Computed values

crystal & space group & method & result \\
\hline
cubic AuHf$_4$S$_8$ & F-43m & r2SCAN meta-GGA & plasma energy 2.43 eV; r.m.s. Fermi speed 4.30 ×10⁵ m/s; product of electrical resistivity ρ and carrier mean free path λ 36.6 ×10⁻¹⁶ Ω m² \\
tetragonal Mn$_2$Pd$_9$Ga & P4/mmm & r2SCAN meta-GGA & plasma energy 4.17 eV; r.m.s. Fermi speed 3.51 ×10⁵ m/s; product of electrical resistivity ρ and carrier mean free path λ 12.0 ×10⁻¹⁶ Ω m²; smallest principal plasma frequency 3.70 eV; maximum plasma frequency 4.38 eV; product of resistivity and electron mean free path along the most favourable axis 11.0 ×10⁻¹⁶ Ω m² \\